Compound & System & Theory & Remark & Net spin on the atom (in its Voronoi cell) [electrons] & Net s spin on the atom (in its PAW sphere) [electrons] & Net p spin on the atom (in its PAW sphere) [electrons] \\
\hline
c-Si & Sn–C defect pair (Sn$_\text{Si}$–C$_\text{i}$), charge -1, spin 1/2, about Cs symmetry, nucleus: Si with 1 C at 1.79 Å and 3 Si at 2.32 to 2.41 Å, 3.1 Å from the atom with the most spin & HSE & probably depends on the cell's size & 0.011 & 0.006 & 0.002 \\